When NaZnAs (space group P4/nmm) (type: half-Heusler) is calculated with derived from the RPA on a second structure type (on r²SCAN's orbitals), the absolute RPA energy difference from the half-Heusler form is 150 meV per atom.